AlMn [Pm-3m, No. 221] by revTPSS → volume 12 A^3/atom
In2Pt [Fm-3m, No. 225], 2 GPa by LDA → DOS near E_F (about ±0.2 eV) 0.375 states/eV per atom, mean Fermi speed 11.45 10⁵ m/s
InF3 [Pm-3m, No. 221], (110) biaxial strain, ε_∥ = -3%, ε_⊥ = 0 by LDA (remark: doubtful) → hole effective mass (harmonic mean over directions) 0.855 m0
AlIn2As3 [P3m1, No. 156], uniaxial strain ε = -1% along [1-100] by GW (G0W0 from PBE) → calculated bandgap energy 0.8 eV
Ru3IrSi4 [Pm, No. 6] by LDA → volume 13 A^3/atom
AlGaNAs [P3m1, No. 156], at the lattice parameters of GaAlNP by r2SCAN (remark: doubtful: differences from other cells or methods may come from unequal k-meshes, smearings or other settings) → min. optical phonon freq. at Γ (imag. as negative) 85.93 cm-1
CoMn2O3 [P-3m1, No. 164] by revPBE → magnetization M 0.0 μ_B/atom
HfSiO4 [Cmmm] by PBEsol → D_calc 7.414 g/cm3, average nearest-neighbour interatomic distance 1.848 Å, unit-cell parameter a 6.329 Å, cell parameter along the b axis 6.501 Å, c 2.945 Å, mean Hf-site bond distance (CN = 6) 2.049 Å [experiment: HfSiO4 (phase not stated): density = 6.97 g/cm³]
wurtzite MgO [P63mc], at 4.5 GPa by WC → m_e* 0.36 m0
1T-HfSe2, uniaxial strain ε = -0.8% along [11-20] by GW (G0W0 from PBE) → calculated bandgap energy 0.8 eV [experiment: unstrained HfSe2 (P-3m1): band gap = 1.1 eV]
NbLaBa2O6 [C2/m, No. 12], ε_biax = -1.6% in the (010) plane by r2SCAN → unit-cell parameter a 10.36 Å, cell parameter along the b axis 6.180 Å, c 6.072 Å, D_calc 6.292 g/cm3, average nearest-neighbour interatomic distance 2.160 Å, minimum first-shell distance around La 2.350 Å
ordered Sn0.75Ge0.25O2 [Immm, No. 71], +2.25% [010]/[100] shear strain by PET-OMat-S (machine-learned potential) → E(ε) − E(0) 1.969 meV atom⁻¹, shear stress τ 2.331 GPa
ordered Ge0.5Sn0.5O2 [Cmmm, No. 65] by LDA+U → calculated min. direct gap 0.651 eV
GaCl2 [Pnna], +1.5% biaxial strain in the (001) plane by PBE (remark: doubtful) → hole effective mass (harmonic mean over directions) 2.113 m0
WHfO5 [Pmn2_1, No. 31], ε_biax = -1% in the (010) plane by PBE → volume 14 A^3/atom
Sn2W [P6_422, No. 181] by PBEsol (remark: doubtful: so small a gap may close between the k-points) → calculated bandgap energy 0.1 eV